DFT results

Compound, Symmetry, System, Functional, Remark, Result, experimental value
trigonal Au2SnSTe2, "P3m1, trigonal", -, r2SCAN, -, density of states N(E) averaged over approximately E_F ± 0.2 eV 0.528 states/eV per atom, -
orthorhombic PdAgC4N4, "Cmcm, orthorhombic", -, LDA, doubtful: it includes the strain energy of another functional's geometry, formation enthalpy 0.56 eV/atom, -
rhombohedral Hf2RuAl3, "R-3m, rhombohedral", -, PET-OMAD-S (machine-learned potential), -, compression modulus 134 GPa, -
In2MnZnF6, Fm-3m, -, PBEsol, -, compression modulus 79 GPa, -
trigonal dititanium nitride, "P-31m, trigonal", -, PBEsol, -, C33 374.8 GPa; C44 85.65 GPa; Voigt-Reuss-Hill Poisson ratio ν_VRH 0.289; aggregate compressional wave velocity V_P 8.356 km s⁻¹; transverse wave speed c_T in a polycrystalline solid 4.553 km s⁻¹; Θ_D (elastic) 662.0 K, -
tetragonal Y2ScZn3, "P4/mmm, tetragonal", -, BEEF-vdW, -, calculated band gap E_g 0.00 eV, -
rhombohedral LaFClI, "R3m, rhombohedral", +0.75% biaxial strain in the (0001) plane, rSCAN, -, calculated band gap E_g 3.39 eV, -
orthorhombic Na2AuAs, "Cmcm, orthorhombic", -, r2SCAN, -, volume 22.5 Å³/atom, -
orthorhombic yttrium orthoaluminate, -, -1.2% uniaxial strain along [100], PBEsol, -, static relative permittivity 17.2, "unstrained YAlO3 (Pnma): static permittivity = 16 (300 K, at 10 GHz)"
tetragonal RuAl2, "I4/mmm, tetragonal", -, LDA, -, volume 13.4 Å³/atom, -
ScCoIr2B2, Cccm, +1% biaxial strain in the (010) plane, HSE06, doubtful: the differences between the cells may be largely numerical noise or rounding, density of states N(E) averaged over approximately E_F ± 0.4 eV 0.242 states/eV per atom, -
tetragonal ordered In0.8Ga0.2P, "I-4, tetragonal", -1.5% uniaxial strain along [100], MACE-MPA-0 (machine-learned potential), without LO-TO splitting, maximum zone-center phonon frequency (no LO-TO splitting) 328 cm^-1, -
LuTi2Al2Ga2, Imm2, -, r2SCAN+SOC, -, volume 17.4 Å³/atom, -
rhombohedral ordered MgSn0.5Si0.5O3, "R3, rhombohedral", -, PBEsol, -, compression modulus 168 GPa, -
monoclinic ordered Mg0.5Zn0.25Cd0.25Se, "Cm, monoclinic", +3% biaxial strain in the (010) plane, r2SCAN, -, softest optical mode frequency at q = 0 (negative if unstable) 47.38 cm^-1; mean high-frequency relative permittivity 5.242; long-wavelength refractive index n_∞ averaged over polarisation directions 2.289, -
rhombohedral germanium selenide, "R-3m, rhombohedral", -, LDA, -, softest optical mode frequency at q = 0 (negative if unstable) 70.48 cm^-1, -